Calculated properties

Se4V5(101) (I4/m, no. 87), 6.2-Å-thick slab | r2SCAN | surface energy σ 1.3 J/m²
D024 TiPd3 (P63/mmc), As substituting for Pd (site 2 of 2), 1 in 36 | r2SCAN | cell length a 5.507 Å | c 9.036 Å | ⟨d⟩ from the doped site to its 12 NNs 2.777 Å | per-atom volume change ΔV/V_0 0.442 %
In3Al3As4Sb2 (Cm), neutral As vacancy (site 2 of 4), 36-atom cell, from the pure elements | PBEsol (remark: doubtful) | formation energy 2.5 eV
chalcopyrite AlCuS2, selenium substituting for copper (SeCu), 1 out of 8 | r2SCAN | substitution energy E_sub 3.0 eV
AuNi2Zn(100) (I-4m2, no. 119), 7.5-Å-thick slab | BLYP (remark: doubtful: it includes the strain energy of another functional's geometry) | surface energy σ 1.2 J/m²
Mg2Ge2P3Sb (C2) | PBEsol | bulk modulus K 60 GPa
ZrSn2TiTe8 (C2/m) | HSE06+D3(BJ) (remark: doubtful: it includes the strain energy of another functional's geometry) | heat of formation -0.5 eV/atom
In2Si2O7 (C2/m), Pd substituting for In, 1 in 6 | vdW-DF2 (remark: doubtful: it includes the strain energy of another functional's geometry) | substitution energy E_sub 3.8 eV
LiScF4 (I41/a), (001) surface, 5.0 Å film | PBEsol | conduction band minimum below the vacuum level 2.3 eV
AlAs2Ga5Sb4 (Pm, no. 6), mercury substituting for aluminum (HgAl), 1 out of 4 | r2SCAN+SOC (remark: doubtful: it includes the strain energy of another functional's geometry) | substitution energy E_sub 1.1 eV
Al12Cr, slab cut parallel to the (001) plane, thickness ~8 Å, Zn replacing the outermost Al atoms | r2SCAN | density of states within about 0.2 eV of the Fermi energy 0.318 states/eV per atom | largest local spin magnetic moment μ_spin 2.913 Bohr magnetons
GePb4Te5 (I4, no. 79) | PBEsol (remark: without LO-TO splitting) | maximum zone-center phonon frequency (no LO-TO splitting) 126 cm^-1
RuPdGa2, (110) film, about 9 Å thick, with Sn for the outermost Ga | v2-sregTM | vacuum work function 4.3 eV
H2VO3 (C2/c) | r2SCAN+D3(BJ) | calculated largest gap near E_F 1.640 eV | calculated ε(lowest unoccupied) − ε(highest occupied) 0.967 eV
Cu4Pt, slab cut parallel to the (001) plane, thickness ~7 Å, Fe replacing the outermost Cu atoms | HSEsol | density of states within about 0.2 eV of the Fermi energy 0.290 states/eV per atom | spin polarization near E_F -7.77 % | largest local spin magnetic moment μ_spin 3.416 Bohr magnetons
CaGaGeRh2(100) (I4mm, no. 107), 4.2-Å-thick slab | r2SCAN+SOC (remark: doubtful: it includes the strain energy of another functional's geometry) | surface energy σ 1.5 J/m²
ThSe2Cl2 (C2/m) | rVV10 | isotropic shear modulus μ (Hill approximation) 10.44 GPa | isotropic Young's modulus in the Voigt–Reuss–Hill (VRH) scheme 27.24 GPa | polycrystalline Poisson's ratio ν (Hill average) 0.304
Ag3Ga8Y3 (C2/m, no. 12), zirconium substituting for yttrium (ZrY) (17-fold site), 1 out of 6 | r2SCAN | substitution energy E_sub 1.2 eV
Nb4Ru5Zn (P4/mmm), (110) surface, 4.4 Å film | HSE06 | calculated band gap 0.0 eV
NbO14Sr4Ta3 (Amm2, no. 38) | PBEsol | cell volume per atom 14 Å3/atom
Pt2S5SeTi (P3m1, no. 156), phosphorus substituting for selenium (PSe), 1 out of 4 | r2SCAN+D3(BJ) | cell length a 3.529 Å | c 15.77 Å | ⟨d⟩ from the doped site to its 3 NNs 2.452 Å | per-atom volume change ΔV/V_0 -2.707 %
CaPt2Y (P4/mmm, no. 123) | PET-OMat-S (machine-learned potential) | bulk modulus K 77 GPa
CuHfInPt(110) (F-43m, no. 216), 9.1-Å-thick slab | TM (remark: doubtful: it includes the strain energy of another functional's geometry) | surface energy σ 1.9 J/m²
O5PTa (P4/nmm, no. 129) | PBEsol | calculated band gap 3.7 eV
Co7Rh5 (P3m1, no. 156), silver substituting for rhodium (AgRh) (site 4 of 5), doped with 6.67% silver | r2SCAN | density of states within about 0.4 eV of the Fermi energy 0.873 states/eV per atom | spin polarization near E_F -38.08 % | M_tot per cell 48.67 Bohr magnetons | largest local spin magnetic moment μ_spin 2.086 Bohr magnetons
AgSr2Zn(110) (P4/mmm, no. 123), 10.9-Å-thick slab | HSE12 | calculated band gap 0.0 eV
Ba2AgGa3 (Fmmm) | r2SCAN | density of states within about 0.4 eV of the Fermi energy 0.641 states/eV per atom
Pd5Al2 (C2/c), (001) surface, 10.7 Å film | r2SCAN | vacuum work function 4.6 eV
MoO11Ta2W (R3m, no. 160), two-dimensional structure, 1-layer | rVV10 (remark: doubtful) | IP 9.0 eV
Al2InN3 (Imm2, no. 44) | TM | cell volume per atom 12 Å3/atom
Al2CrCuIr2Zr2 (P-4m2, no. 115), neutral antisite copper on the iridium sublattice (CuIr) (site 1 of 2), relative to the pure elements, supercell of 32 atoms | r2SCAN | formation energy 2.1 eV
Ge2Y3(101) (P4/mbm, no. 127), 5.5-Å-thick slab | PBEsol | density of states within about 0.2 eV of the Fermi energy 1.188 states/eV per atom